DFT results

monoclinic HfO2, N_O, O site, CN = 4 (Hf), d_avg = 2.20 Å, M = 1 μB (q = 0), 0 μB (q = -1), metastable at q = 0 | r2SCAN (remark: one charge is never the lowest (negative U); the host also self-traps holes; from an extrapolated curve; such barriers missed their lab check, and real ones can be far lower) | classical barrier to hole trapping by the defect in charge state -1, from configuration-coordinate curves: 0.01 eV | Marcus barrier for valence-band hole capture by the -1 charge state: 0.02 eV